DFT-r2SCAN predicts that the neutral point defect Vac$_{\mathrm{O}}$ in Na$_{3}$Sr$_{2}$TaO$_{6}$ (sodium strontium tantalum oxide) (C2/m) has a change in net magnetic moment per vacancy of 0.00 μ_B.
DFT-HSE06 predicts that Sr6CdHf(BO3)6 (R-3) has a calculated minimum vertical gap between the valence and conduction bands of 6.09 eV.